| formula | case | theory | remark | vertical displacement of HF at 136.3 fs [angstrom] | vertical displacement of HF at 163.3 fs [angstrom] | vertical displacement of HF at 191.8 fs [angstrom] |
|---|---|---|---|---|---|---|
| HF-modified Ge(100) (6.3 HF nm⁻² added to the bare p(2×2) buckled-dimer surface) | recoil ejection of HF from the surface, HF with no covalent bonds to the surface and its F outermost, kicked as a whole along the outward normal with 1.415 eV, 1.28 nm² cell, 0 K, single trajectory | r2SCAN molecular dynamics | may be off, as the trajectory didn't conserve energy well | 3.53 | 4.02 | 4.52 |